Calculated properties

## monoclinic PtCOI$_{2}$ in C2/c, no. 15
HSE06 results
computed energy band gap: 2.53 eV

## tetragonal AgNiVO$_{4}$ in P4$_{1}$22, no. 91
HSE06 results
computed energy band gap: 2.77 eV

## hexagonal MgMoN$_{2}$ in P$\bar{6}$m2, no. 187
HSE06 results
computed energy band gap: 0.88 eV

## hexagonal Zr$_{2}$Ta$_{2}$C$_{3}$As in P6$_{3}$/mmc, no. 194
PBEsol results
computed energy band gap: 0.00 eV